Computed values

At the GGA-PBEsol level, GaSn$_{11}$ in Cm shows a shortest distance from Ga to its first shell of neighbours of 2.826 Å and a longest distance from Ga to its first shell of neighbours of 3.381 Å.